Calculated properties

[r2SCAN meta-GGA] W₂Ni₈Pt in C2/m, monoclinic: volume = 11.8 Å³ per atom
[r²SCAN+rVV10] La6PtSb2 in P-62m: volume = 31.3 Å³ per atom
[r²SCAN+rVV10] CsRb₂ScI₆ in R3, rhombohedral: energy above the convex hull = 73 meV/atom, cohesive energy (E_coh) = 3.11 eV atom⁻¹, density = 3.76 g/cm^3, DFT+SOC formation energy = -1.558 eV atom⁻¹
[r2SCAN meta-GGA] Pr₃WO₆Cl₃ in P6₃/m, hexagonal: electron occupation of the 3p subshell per chlorine atom = 5.4, VBM-referenced center of mass of the occupied Cl 3p partial DOS = -1.73 eV
[r2SCAN meta-GGA] Mg₂ZnIrO₆ in R3, rhombohedral: electron effective mass mn* (density of states) = 2.0 m₀, effective density of states for electrons at T = 300 K = 6.9e+19 per cm³, separation between the lowest conduction band and the next one of the same spin = 0.25 eV, hole effective mass = 4.1 m₀, density of states effective mass of holes = 7.3 m₀, effective density of states in the valence band at 300 K = 5e+20 per cm³
[r2SCAN meta-GGA] Fe3Rh4Si in I4/mmm: real dielectric function ε1(633 nm) = 7.8, imaginary permittivity ε″ at 633 nm = 25
[r²SCAN shifted to the HSE06 gap] Ag2Mo3Te3O16 in C2: photon energy at which the direct absorption coefficient reaches 1 μm⁻¹ = 3.47 eV, calculated E_onset − Eg = 0.17 eV, photon energy at which the direct absorption coefficient reaches 10 μm⁻¹ = 3.65 eV, optical absorption coefficient for vertical transitions at a wavelength of 589 nm = 0.00 per μm, ideal solar cell efficiency for a 0.5 μm thick absorber with direct absorption only = 1.4 %
[r2SCAN meta-GGA] Sc₄PdGaAl₂ in R3̄m, rhombohedral: ΔHf = -0.59 eV atom⁻¹
[r2SCAN meta-GGA] NbCoGa in P6₃/mmc, hexagonal: magnetic moment = 0.00 Bohr magnetons per atom
[r2SCAN meta-GGA] Sr₂PtGa₃Al₄ in P4̄m2, tetragonal: volume = 20.6 Å³ per atom
[r²SCAN+rVV10] MnSn₂Te₃ in Pnma, orthorhombic: electron effective mass mn* (density of states) = 1.2 m₀, effective density of states for electrons at T = 300 K = 3.2e+19 per cm³, separation between the lowest conduction band and the next one of the same spin = 0.00 eV, hole effective mass = 0.34 m₀, density of states effective mass of holes = 0.52 m₀, effective density of states in the valence band at 300 K = 9.4e+18 per cm³
[r²SCAN+rVV10] EuBi₂ in I4₁/amd, tetragonal: ΔHf = -0.75 eV atom⁻¹
[r²SCAN+rVV10] Rb₃MgCd₂Br₉ in P3̄m1, trigonal: closest Mg–Br contact distance = 2.65 angstrom, closest Cd–Br contact distance = 2.73 angstrom, closest Rb–Br contact distance = 3.81 angstrom
[r²SCAN+rVV10] C₁₈H₂₆CuN₄O₄ in P1̄, triclinic: elastic constant C44 = 6.2 GPa, elastic constant C55 = 6.4 GPa, elastic constant C66 = 15.1 GPa, elastic constant C14 = 5.2 GPa, elastic constant C15 = -6.4 GPa, elastic constant C16 = -8.0 GPa
[r2SCAN meta-GGA] SnTa3(PO4)6 in R3: volume = 14.2 Å³ per atom
[r2SCAN meta-GGA] Ca₂NiSn₂ in C2/m, monoclinic: avg. Bader vol. (Ca) = 15.1 Å3, avg. Bader vol. (Ni) = 21.1 Å3, avg. Bader vol. (Sn) = 35.9 Å3
[r2SCAN meta-GGA] Ba₄(HF₂)(PF₆)₃F₄ in P1̄, triclinic: electric field gradient Vzz at H = 0.81 ×10²¹ V/m², EFG asymmetry (H) = 0.15, magnitude of CQ(H) = 0.056 MHz, highest H NQR frequency = 0.044 MHz
[r²SCAN+rVV10] K₂ThSnTe₄ in P2/m, monoclinic: Pugh ratio (K/G) = 1.71, longitudinal sound velocity = 3.15 km/s, transverse sound velocity = 1.81 km/s, average sound velocity = 2.01 km/s, Debye temperature = 179 K, theoretical minimum κL = 0.34 W/mK
[r2SCAN meta-GGA] Cu₁₀Te₄S₁₃ in Cm, monoclinic: mh* (11° from c) = 0.63 m₀, m*h,b = 1.9 m₀, mh at 11° to the (100) plane normal = 2.0 m₀
[r2SCAN meta-GGA] Ti₃Cu₄Si₂ in P6̄2m, hexagonal: elastic constant C11 = 261 GPa, elastic constant C12 = 95.5 GPa, elastic constant C13 = 124 GPa, elastic constant C33 = 237 GPa, elastic constant C44 = 115 GPa
[r2SCAN meta-GGA] Y4PdPt5 in C2/m: imaginary part of the interband dielectric function at 3 eV = 15, imaginary part of the interband dielectric function at 5 eV = 6.9
[r²SCAN+rVV10] Y₆Sb₃AsS₂ in C2/m, monoclinic: calculated energy gap including spin-orbit interaction = 0.00 eV
[r²SCAN+rVV10] Ba₂GeBi₂ in P2₁/c, monoclinic: nearest-neighbour spacing d(Ge–Ge) = 2.45 angstrom, closest Ge–Bi contact distance = 2.70 angstrom, closest Ba–Ge contact distance = 3.50 angstrom, closest Ba–Bi contact distance = 3.53 angstrom
[r²SCAN+rVV10] CsTlBr₄ in P2₁2₁2₁, orthorhombic: ΔHf = -1.13 eV atom⁻¹